Simulation summary

1. C₁₆H₁₄N₂O₄S (P1̄, #2): r2SCAN+rVV10 field gradient Vzz (S) 5.34 ×10²¹ V/m², field gradient's asymmetry (S) 0.28, quadrupole coupling size (S) 8.95 MHz, highest NQR line (S) 4.54 MHz
2. intermetallic FePd₆Pt₂ (P4₂/mnm, #136): r2SCAN field gradient Vzz (Fe) 1.47 ×10²¹ V/m², field gradient's asymmetry (Fe) 0.12